With r2SCAN+rVV10, we obtain for GeMg4Te5 (I-4, no. 82) a density of 3.92 g/cc and a cohesive energy of 3.13 eV/atom.